Calculations on FrAu2CuTe2 (C2/m) with r²SCAN+D3(BJ) yield an average electron effective mass of 0.25 mₑ. With PET-OMat-S (machine-learned potential), we obtain for Hf₂CdC (R3̄m) a bulk modulus K of 117 GPa. Calculations on YClIBr (C2) with mBEEF (remark: doubtful: it includes the strain energy of another functional's geometry) yield an enthalpy of formation of -2.2 eV atom⁻¹. Calculations on Cd₂Zn₄SeS₅ (P1) (uniaxial [001] strain of +1%) with Stillinger-Weber (force field) yield an average volume per atom of 22 Å³/atom.